formula	symmetry	system	theory	result
SrYMg4	P6_3mc	-	PBEsol	mass density 2.743 g/cm^3; average nearest-neighbor distance 3.218 angstrom; a-axis length 6.209 angstrom; c-axis lattice parameter 9.929 angstrom; mean bond length between the Y site and its 16 nearest neighbours 3.652 angstrom
CSi2	P3m1	-	revPBE	DOS within ~0.2 eV of EF 0.199 states/eV per atom
KLaZr2O6	I-42m	-	PBEsol	enthalpy of formation -3.3 eV atom⁻¹
Ga3AlP2Sb2	Pmm2	-	PBEsol	atomic volume 24 Å³/atom
wurtzite MgTe	P63mc	+0.8% uniaxial strain along [0001]	PBE	strain energy 0.286 meV per atom; uniaxial stress σ (positive in tension) 0.343 GPa
AgPd6AuSn4	C2/m	+1% biaxial strain in the (001) plane	PBEsol	a-axis length 13.93 angstrom; b 4.595 angstrom; c-axis lattice parameter 7.824 angstrom; mass density 11.55 g/cm^3; average nearest-neighbor distance 2.709 angstrom; minimum first-shell coordination distance d_min of Ag 2.826 angstrom
ordered Sn0.75Ge0.25O2	Pmm2	-	rigid-ion Morse (force field)	atomic volume 11 Å³/atom
ZrSnS4	-	sheet, on the lattice of TiSnS4	PBE	WF 6.2 eV